Calculated properties

At the r2SCAN level, Ca$_3$Mg$_2$Al$_4$Si$_4$As$_2$ [C2/m] shows a modulus of rigidity of 46 GPa and a modulus of elasticity in tension of 109 GPa.
According to r2SCAN, LaMg$_2$NbN$_4$ [P3$_1$21] has a modulus of rigidity of 59 GPa and a modulus of elasticity in tension of 149 GPa.
According to r2SCAN, RbBaTiTaO$_6$ [R3m] has a modulus of rigidity of 38 GPa and a modulus of elasticity in tension of 103 GPa.
At the r²SCAN+rVV10 level, disodium selenate (Na$_2$SeO$_4$) [Fddd] shows a modulus of rigidity of 23 GPa and a modulus of elasticity in tension of 60 GPa.